- elpasolite Cs2NaSbCl6, neutral V(Cl), 40-atom supercell, referenced to the pure elements: SevenNet-0 (machine-learned potential) defect formation energy 1.73 eV